* trigonal ordered Hg0.5Zn0.5S [No. 156]: PBEsol+U calculated energy gap 0.38 eV
* rhombohedral AlY2ScO6 [No. 146], with the lattice vectors of ScIn2AlO6: B3LYP calculated energy gap 6.79 eV
* Co3Pt2Pd [P4/mmm]: GGA-PBEsol calculated energy gap 0.00 eV
* monoclinic ordered Ta1.5Nb0.5O5 [No. 6], +2% isotropic strain within the (001) plane: PBE+rVV10L calculated energy gap 2.22 eV